First-principles data

potassium barium mercury antimonide (KBaHgSb) [F-43m]
functional: vdW-DF3-opt2
V/N: 34.7 Å3/atom

LaAgHgGa2 [F222]
functional: DFT-HSE06
V/N: 21.9 Å3/atom

zirconium indium gallium nitride (Zr6InGa2N3) [C2/m]
functional: HSEsol
V/N: 16.1 Å3/atom

ReWS2Se2 [Cm]
functional: r2SCAN+rVV10
V/N: 19.2 Å3/atom

Ba2STe [R-3m]
functional: DFT-PBEsol
V/N: 36.7 Å3/atom

magnesium cadmium zinc sulfide (MgCdZn2S4) [Cm]
functional: DFT-PBEsol
V/N: 21.3 Å3/atom

intermetallic Ru2CuAl3 [P4/mmm]
functional: HISS
V/N: 13.1 Å3/atom

intermetallic RuIr3 [Pmmm]
functional: r2SCAN+SOC
V/N: 14.0 Å3/atom